Calculated properties

Compound  Symmetry  Case  Method  Substitutional energy [eV]
rubidium niobium chloride (Rb2NbCl6)  No. 225  bismuth incorporated on the niobium sublattice (Bi_Nb), substitution level 1/4  PET-OMat-S (machine-learned potential)  1.19
FeSeS  No. 14  chlorine incorporated on the sulfur sublattice (Cl_S), substitution level 1/8  PET-OMat-S (machine-learned potential)  0.67
silver thallium telluride (AgTl3Te2)  No. 14  cadmium incorporated on the thallium sublattice (Cd_Tl) (12-fold site), substitution level 1/12  r2SCAN+rVV10  0.86
chalcopyrite AgGaS2  No. 122  niobium incorporated on the gallium sublattice (Nb_Ga), substitution level 1/8  r2SCAN meta-GGA  0.62